DFT results

[r2SCAN+rVV10] a shorted capacitor of polar (Pca21) Hf0.5Zr0.5O2 (001) between N-ended TiN(111) electrodes, 8 cation planes thick, ordered alloy, rock-salt TiN strained to fit the film, abrupt single-domain model, polarization counted from cubic fluorite, with 1/2 H added for each outermost cation at its top interface, polarized away from the top interface, planes counted from the interface that the polarization points away from (remark: not checked against measurements; an electrode reconstructed): layer-projected DOS at the Fermi energy, cation layer 7 = 0.00076 per eV per cation, layer-projected DOS at the Fermi energy, cation layer 8 = 0.012 per eV per cation